| crystal | space group | functional | result |
|---|---|---|---|
| BiCoGeO5 | Pbam | r²SCAN+U+rVV10 | calculated energy band gap 0.00 eV |
| PtGeS3 | Pnma | vdW-DF-cx | volume 19.0 Å3/atom |